Computed values

Task: estimate the RPBE at r²SCAN's lattice result for a phosphorus dopant on a silicon site paired with a germanium dopant on a silicon site (P_Si–Ge_Si) in alpha-quartz O2Si (#154) (charge +1, C1 symmetry, atom: the defect's P, with 4 O as neighbours).
Answer: ωE (stiffest axis, all other atoms clamped) 747 cm^-1